Simulation summary

Calculations on Rb2NaUSe4 (P2/m, No. 10) with r2SCAN+rVV10 yield a valence-band hole effective mass at an angle of 6° to the reciprocal axis c* of 1.4 mₑ, an effective hole mass parallel to b of 1.9 mₑ and an effective hole mass along a direction 6° from the a axis of 5.5 mₑ. Calculations on ScZr2Ir3 (P-3m1) with r²SCAN yield a mean atomic volume of 17.5 Å³ per atom. With r²SCAN, we obtain for PrPdPb (P-62m) a principal EFG component V_zz at the Pb site of 21.3 ×10²¹ V/m² and an EFG asymmetry parameter η at the Pb site of 0.30. Calculations on KFeUSe3 (Cmcm, No. 63) with r2SCAN+rVV10 yield an intraband plasma frequency of 1.52 eV, a square root of the mean-square Fermi velocity of 2.74 ×10⁵ m/s, a ρλ of 60.6 ×10⁻¹⁶ Ω m², a minimum plasma energy ħω_p of 0.17 eV, a plasma frequency along the direction where it is highest of 1.92 eV and an electrical resistivity times electron mean free path (ρ·λ) for transport along the best axis of 37.0 ×10⁻¹⁶ Ω m². With r²SCAN, we obtain for Hf6O (P-31m, No. 162) a Hf 5d partial density of states at the Fermi level per eV per Hf atom of 0.46 and an O 2p partial density of states at the Fermi level per eV per O atom of 0.021. Calculations on SrLa2HfO6 (R3, No. 146) with HSE yield a theoretical bandgap energy of 5.68 eV. Calculations on KMnNpCl6 (P-31c, No. 163) with r2SCAN+U yield a theoretical bandgap energy of 2.91 eV. With r2SCAN+rVV10, we obtain for AgUCl6 (C2/m, No. 12) a bulk modulus B of 18 GPa. Calculations on TaRuIrZn (F-43m) with r²SCAN yield an intensity reflection coefficient at 450 nm of 48 %, an intensity reflection coefficient at 550 nm of 54 %, an intensity reflection coefficient at 633 nm of 54 % and an intensity reflection coefficient at 650 nm of 54 %. Calculations on PrFeSi2 (Cmcm, No. 63) with r²SCAN yield a principal EFG component V_zz at the Fe site of -1.24 ×10²¹ V/m² and an EFG asymmetry parameter η at the Fe site of 0.26. With r2SCAN+rVV10, we obtain for Ba6BiTe2I3 (C2/m, No. 12) an intraband plasma frequency of 3.02 eV, a square root of the mean-square Fermi velocity of 6.44 ×10⁵ m/s, a ρλ of 35.6 ×10⁻¹⁶ Ω m², a minimum plasma energy ħω_p of 2.93 eV, a plasma frequency along the direction where it is highest of 3.08 eV and an electrical resistivity times electron mean free path (ρ·λ) for transport along the best axis of 34.9 ×10⁻¹⁶ Ω m². Calculations on RbLi2Be2H7 (Pnma, No. 62) with r²SCAN yield a size of the Li NMR quadrupolar coupling C_Q of 0.058 MHz, a Li NQR frequency ν_NQR (highest line) of 0.031 MHz, a principal EFG component V_zz at the Be site of 0.38 ×10²¹ V/m², an EFG asymmetry parameter η at the Be site of 0.55, a size of the Be NMR quadrupolar coupling C_Q of 0.485 MHz and a Be NQR frequency ν_NQR (highest line) of 0.254 MHz.